First-principles data

crystal & system & theory & remark & segregation energy from the same sort of site in bulk CuAl$_2$ (negative if bound) at the most stable site [eV] \\
\hline
Cl substituting for Al at the (211) twin boundary in θ-CuAl2 & segregant areal density 1.36 nm^-2 & DFT-PBEsol & not checked against measurements; may include another fault beside the boundary & -0.79 \\